Calculated properties

We ran DFT-PBEsol on ordered CrMo0.75W0.25N2 [P-3m1] (remark: doubtful: the cell and its end members may not have kept one structure) and found that its energy of mixing from CrMoN2 and CrWN2 in the P-3m1 structure is -1.887 meV/atom.